DFT results

Compound, Space group, System, Theory, Result
PbSnSe2, P4/nmm, "(100) surface, 6.5 Å film", DFT (PBE), surface energy σ 0.3 J m⁻²
MoWIr2O8, P-1, -, DFT (PBE), total magnetic moment per atom 0.1 μB per atom